Computed values

At the r2SCAN level, ZrScY$_{2}$P$_{4}$ (P2/m) shows a Drude plasma frequency of 4.14 eV, a Fermi-surface rms average of v$_{F}$ of 8.01 ×10⁵ m/s, a ρλ of 23.2 ×10⁻¹⁶ Ω m², a minimum plasma energy ħω_p of 4.08 eV, a maximum plasma energy ħω_p of 4.20 eV and a ρλ along the most favorable axis of 22.7 ×10⁻¹⁶ Ω m².
At the r²SCAN+rVV10 level, TiTl$_{3}$Br$_{7}$ (Cm) shows an occupied Br 4p band centre relative to the VBM of -2.01 eV.
According to HSE06, SrSn3Br8 (R-3m) has a computed energy gap of 2.92 eV.
According to r2SCAN, TiZrCSe (P6$_{3}$mc) has an unscreened intraband plasma energy of 2.73 eV, a lowest principal unscreened plasma frequency of 2.23 eV, a lowest volume plasmon energy E$_{p}$ of 20.67 eV, a solar absorptance α$_{s}$ (opaque) of 49 %, a daylight transmission at 10 nm thickness of 41 % and a hyperbolic spectral bandwidth Δ(ħω) of 0.00 eV.
According to r2SCAN, Mg2Au3Zn5 (Cmc21) has a mean Bader basin volume V$_{Bader}$ of Mg of 6.1 Å3, a mean Bader basin volume V$_{Bader}$ of Au of 27.0 Å3 and a mean Bader basin volume V$_{Bader}$ of Zn of 15.0 Å3.
According to HSE06, NiTeO$_{2}$ (R$\bar{3}$m) has a computed energy gap of 0.00 eV.
According to r²SCAN+rVV10, C$_{10}$H$_{8}$N$_{6}$Se$_{2}$Zn (Cmce) has an enthalpy of formation of 0.04 eV/atom.
At the r²SCAN+rVV10 level, CsSmMgCl6 (P312) (remark: 4f levels left out) shows an energy above the convex hull of 65 meV/atom and a D$_{calc}$ of 2.85 g/cm3.
At the r2SCAN level, Pt$_{3}$NbCa$_{2}$Si$_{4}$ (P$\bar{4}$m2) shows a PDOS(E$_{F}$) of calcium 3d orbitals per eV per atom of Ca of 0.26, a PDOS(E$_{F}$) of niobium 4d orbitals per eV per atom of Nb of 0.96, a PDOS(E$_{F}$) of platinum 5d orbitals per eV per atom of Pt of 0.26 and a PDOS(E$_{F}$) of silicon 3p orbitals per eV per atom of Si of 0.32.
At the r2SCAN level, Ru$_{4}$Si$_{3}$ (Pnma) shows an enthalpy of formation of -0.56 eV/atom.
At the r2SCAN level, Zn$_{3}$LaSi$_{2}$ (C2/m) shows an elastic stiffness constant C$_{46}$ of -11.9 GPa.
According to r²SCAN+rVV10, Y$_{5}$SiBi$_{4}$ (I4/m) has a mean atomic volume of 29.9 A^3/atom.